DFT results

According to PBEsol (partly with r2SCAN force constants) + T-matrix and Boltzmann transport, interstitial C in α-Al2O3 (space group R-3c) (charge -2, no free-carrier scattering, averaged over directions) (remark: the same calculation in r2SCAN missed its lab check on dopants that give free carriers; the defect's scattering is probably a little low) has a threshold defect concentration (lowering the lattice thermal conductivity at 300 K by 10%) of 2.2e+19 cm⁻³ and a threshold defect concentration (lowering the lattice thermal conductivity at 300 K by 50%) of 3.1e+20 cm⁻³. According to r2SCAN + T-matrix and Boltzmann transport, a Fe interstitial defect in monoclinic ZrO2 (charge +3, 3 unpaired electrons, no free-carrier scattering, averaged over directions) (remark: this method missed its lab check on dopants that give free carriers; the defect's scattering is probably a little low; leaves out scattering by the defect's spin or reorientation; the host's anharmonic force constants fit less well than usual) has a threshold defect concentration (lowering the lattice thermal conductivity at 300 K by 10%) of 4.3e+19 cm⁻³ and a threshold defect concentration (lowering the lattice thermal conductivity at 300 K by 50%) of 6.6e+20 cm⁻³. At the PBEsol (partly with r2SCAN force constants) + T-matrix and Boltzmann transport level, interstitial Co in cubic BAs (space group F-43m) (charge +1, 2 unpaired electrons, no free-carrier scattering) (remark: the same calculation in r2SCAN missed its lab check on dopants that give free carriers; leaves out scattering by the defect's spin or reorientation; from a small supercell, whose images affect the defect strongly) shows a threshold defect concentration (lowering the lattice thermal conductivity at 300 K by 10%) of 5.1e+17 cm⁻³ and a threshold defect concentration (lowering the lattice thermal conductivity at 300 K by 50%) of 5.6e+18 cm⁻³. At the PBEsol (partly with r2SCAN force constants) + T-matrix and Boltzmann transport level, a N interstitial defect in monoclinic Ga2O3 (neutral, 1 unpaired electron, averaged over directions) (remark: the same calculation in r2SCAN missed its lab check; leaves out scattering by the defect's spin or reorientation) shows a threshold defect concentration (lowering the lattice thermal conductivity at 300 K by 10%) of 8.9e+19 cm⁻³. At the HSE06 (partly with r2SCAN force constants) + T-matrix and Boltzmann transport level, a Ni substitutional in Si (charge -1, 1 unpaired electron, no free-carrier scattering) (remark: the same calculation in r2SCAN missed its lab check on dopants that give free carriers; leaves out scattering by the defect's spin or reorientation; rough, as its electronic state depends on the k-points) shows a threshold defect concentration (lowering the lattice thermal conductivity at 300 K by 10%) of 6.1e+17 cm⁻³ and a threshold defect concentration (lowering the lattice thermal conductivity at 300 K by 50%) of 1.4e+19 cm⁻³. At the PBEsol (partly with r2SCAN force constants) + T-matrix and Boltzmann transport level, interstitial Na in MgO (space group Fm-3m) (charge +1, no free-carrier scattering) (remark: the same calculation in r2SCAN missed its lab check on dopants that give free carriers; the defect's scattering is probably a little low; may not be converged in the phonon mesh) shows a threshold defect concentration (lowering the lattice thermal conductivity at 300 K by 10%) of 1.2e+19 cm⁻³ and a threshold defect concentration (lowering the lattice thermal conductivity at 300 K by 50%) of 2.1e+20 cm⁻³. At the PBEsol (partly with r2SCAN force constants) + T-matrix and Boltzmann transport level, a Mn substitutional in Ge (neutral, 3 unpaired electrons) (remark: the same calculation in r2SCAN missed its lab check; leaves out scattering by the defect's spin or reorientation; from a small supercell, whose images affect the defect strongly; the host's gap nearly or wholly closes in this functional) shows a threshold defect concentration (lowering the lattice thermal conductivity at 300 K by 10%) of 3.8e+18 cm⁻³ and a threshold defect concentration (lowering the lattice thermal conductivity at 300 K by 50%) of 8.3e+19 cm⁻³. According to r2SCAN + T-matrix and Boltzmann transport, a P-on-O substitution in m-HfO2 (threefold O site, charge -1, P relaxed off the site, no free-carrier scattering, averaged over directions) (remark: this method missed its lab check on dopants that give free carriers; the defect's scattering is probably a little low; the host's anharmonic force constants fit less well than usual) has a threshold defect concentration (lowering the lattice thermal conductivity at 300 K by 10%) of 3.3e+19 cm⁻³ and a threshold defect concentration (lowering the lattice thermal conductivity at 300 K by 50%) of 5.2e+20 cm⁻³. At the PBEsol (partly with r2SCAN force constants) + T-matrix and Boltzmann transport level, a La-on-Be substitution in wurtzite BeO (space group P6_3mc, hexagonal) (charge +1, no free-carrier scattering, averaged over directions) (remark: the same calculation in r2SCAN missed its lab check on dopants that give free carriers; the defect's scattering is probably a little low) shows a threshold defect concentration (lowering the lattice thermal conductivity at 300 K by 10%) of 3e+18 cm⁻³ and a threshold defect concentration (lowering the lattice thermal conductivity at 300 K by 50%) of 4.2e+19 cm⁻³. According to r2SCAN + T-matrix and Boltzmann transport, a N interstitial defect in 4H-SiC (space group P6_3mc, hexagonal) (4H polytype, charge -1, no free-carrier scattering, averaged over directions) (remark: this method missed its lab check on dopants that give free carriers; the defect's scattering is probably a little low) has a threshold defect concentration (lowering the lattice thermal conductivity at 300 K by 10%) of 3.7e+18 cm⁻³ and a threshold defect concentration (lowering the lattice thermal conductivity at 300 K by 50%) of 6.9e+19 cm⁻³. At the PBEsol (partly with r2SCAN force constants) + T-matrix and Boltzmann transport level, a P-on-O substitution in c-In2O3 (charge +3, P relaxed off the site, like an interstitial beside a vacancy, no free-carrier scattering) (remark: the same calculation in r2SCAN missed its lab check on dopants that give free carriers; the defect's scattering is probably a little low) shows a threshold defect concentration (lowering the lattice thermal conductivity at 300 K by 10%) of 6e+18 cm⁻³ and a threshold defect concentration (lowering the lattice thermal conductivity at 300 K by 50%) of 1.1e+20 cm⁻³. According to HSE06 (partly with r2SCAN force constants) + T-matrix and Boltzmann transport, a C interstitial defect in InP (neutral, 2 unpaired electrons) (remark: the same calculation in r2SCAN missed its lab check; leaves out scattering by the defect's spin or reorientation; rough, as an atom is too loosely held to be harmonic) has a threshold defect concentration (lowering the lattice thermal conductivity at 300 K by 10%) of 1.3e+18 cm⁻³ and a threshold defect concentration (lowering the lattice thermal conductivity at 300 K by 50%) of 3.3e+19 cm⁻³. According to HSE06 (partly with r2SCAN force constants) + T-matrix and Boltzmann transport, a C-on-Se substitution in ZnSe (charge -2, no free-carrier scattering) (remark: the same calculation in r2SCAN missed its lab check on dopants that give free carriers; the defect's scattering is probably a little low) has a threshold defect concentration (lowering the lattice thermal conductivity at 300 K by 10%) of 2.6e+19 cm⁻³ and a threshold defect concentration (lowering the lattice thermal conductivity at 300 K by 50%) of 5e+20 cm⁻³. According to PBEsol (partly with r2SCAN force constants) + T-matrix and Boltzmann transport, a Si-on-Zn substitution in ZnTe (neutral, Si relaxed off the site, like an interstitial beside a vacancy) (remark: the same calculation in r2SCAN missed its lab check) has a threshold defect concentration (lowering the lattice thermal conductivity at 300 K by 10%) of 6.8e+18 cm⁻³ and a threshold defect concentration (lowering the lattice thermal conductivity at 300 K by 50%) of 8.7e+19 cm⁻³. According to r2SCAN + T-matrix and Boltzmann transport, interstitial Na in C (space group Fd-3m) (charge -1, no free-carrier scattering) (remark: this method missed its lab check on dopants that give free carriers) has a threshold defect concentration (lowering the lattice thermal conductivity at 300 K by 10%) of 1e+18 cm⁻³ and a threshold defect concentration (lowering the lattice thermal conductivity at 300 K by 50%) of 1.3e+19 cm⁻³.